[derived from HSE06, and from the study of doping limits (r²SCAN+rVV10, against HSE06's band edges)] ScAlCO [No. 186]: doping-limit window width = 2.41 eV
[r²SCAN+rVV10] ScZr2Sb (scandium zirconium antimonide) [No. 131], (001)-oriented surface: E_surf = 1.5 J/m²